Crystal	Case	Method	Remark	ΔEB(O 1s) relative to Mo-bonded O in MoO₂Cl₂ gas [eV]	O 1s final-state shift (screening part only) vs. Mo-bonded O in MoO₂Cl₂(g) [eV]
clean Ge(100)-p(2×2) surface with asymmetric dimers	O atom (bonded to Mo) of intact adsorbed MoO2Cl2, surface coverage 0.78 nm⁻²	r2SCAN ΔSCF on r2SCAN+rVV10 geometries	not checked against measurements; less sure, as electrons probably drifted into a level that the hole pulls down	-2.71	-2.56